DFT results

Crystal	Symmetry	Case	Functional	Remark	Result
Al₂BN₃	P3m1, No. 156	external pressure of 2 GPa	PBE	-	hole mass (harmonic mean over directions) 0.836 m_e
cubic SrTiO₃	Pm3̄m, No. 221	under biaxial strain of -3% in the (111) plane	PBEsol	-	hole mass (harmonic mean over directions) 1.100 m_e; energy relative to the unstrained cell 26.96 meV/atom; mean in-plane stress, positive in tension -12.35 GPa
GeSi2	Cm	+0.75% uniaxial strain along [001]	GFN1-xTB (tight binding)	doubtful: the gap is so narrow that the bands may be inverted	hole mass (harmonic mean over directions) 0.263 m_e
Mg₂Zn₃O₅	R3m, No. 160	under biaxial strain of -1.5% in the (112̄0) plane	PBEsol	-	hole mass (harmonic mean over directions) 0.751 m_e; energy relative to the unstrained cell 3.805 meV/atom; mean in-plane stress, positive in tension -3.214 GPa
α-quartz GeO2	P3221	+1.5% uniaxial strain along [1-100]	PBEsol	doubtful	hole mass (harmonic mean over directions) 5.902 m_e
LaBiLu₂O₆	P3̄m1, No. 164	-	vdW-DF2	-	hole mass (harmonic mean over directions) 1.657 m_e
BaSrHf₂O₆	P4/mmm, No. 123	under uniaxial strain of -2.4% in the [001] direction	PBEsol	doubtful	hole mass (harmonic mean over directions) 1.176 m_e
AsGa₃N₄	P3m1, No. 156	-	PBE	doubtful: the gap is so narrow that the bands may be inverted	hole mass (harmonic mean over directions) 1.270 m_e
MgSn3O4	Amm2	-	LDA	doubtful	hole mass (harmonic mean over directions) 0.996 m_e
LaYGeI2	-	sheet, -1.5% biaxial strain in its plane	PBE	doubtful: the gap is so narrow that the bands may be inverted	hole mass (harmonic mean over directions) 0.487 m_e
cubic perovskite CsCdF₃	-	under biaxial strain of +2% in the (111) plane	LDA	doubtful	hole mass (harmonic mean over directions) 1.015 m_e
LaLuAl₂O₆	R3, No. 146	under biaxial strain of -0.5% in the (0001) plane	PBE	doubtful	hole mass (harmonic mean over directions) 1.624 m_e
Al₃TaO₇	C222₁, No. 20	-	PBEsol	doubtful	hole mass (harmonic mean over directions) 1.820 m_e
InAl₂N₃	P6₃mc, No. 186	-	PBEsol	-	hole mass (harmonic mean over directions) 0.725 m_e
In₃Ga₅Se₆S₂	P3m1, No. 156	under biaxial strain of +1% in the (0001) plane	r2SCAN+D3(BJ)	-	hole mass (harmonic mean over directions) 0.325 m_e; energy relative to the unstrained cell 1.640 meV/atom; mean in-plane stress, positive in tension 1.092 GPa
Mo₄Se₃S₅	Cm, No. 8	under biaxial strain of -1.2% in the (100) plane	r2SCAN+rVV10	-	hole mass (harmonic mean over directions) 0.875 m_e